Computed values

compound & theory & minimum bond length from adsorbed-species oxygen to surface rhodium [Å] & minimum bond length from adsorbed-species carbon to surface rhodium [Å] & d_O–C of the adsorbed species [Å] & longest carbon-carbon bond length in the adsorbate [Å] \\
\hline
adsorbed cyclo-CH(O)CHCHCHCH on the (211) surface of rhodium & rev-vdW-DF2 & 1.98 & 2.14 & 1.41 & 1.54 \\